Calculated properties

When In2SbP (space group #115) is calculated with PBE+D3, the energy of mixing from InP and InSb in the F-43m structure is 50.87 meV/atom.